Within PBEsol, Ga2AlN3 in No. 156 (at 8 GPa) is found to have a change in volume of -3.745 %.
Within PBE, Ru2Co2Cu3Al7 in No. 99 (at 12 GPa) is found to have a change in volume of -6.601 %.